Ba2Pt4InGa3 [P-4m2]
functional: r2SCAN meta-GGA
⟨q_Bader⟩(Ba): 1.31 e
⟨q_Bader⟩(Pt): -1.15 e
⟨q_Bader⟩(In): 0.56 e
⟨q_Bader⟩(Ga): 0.47 e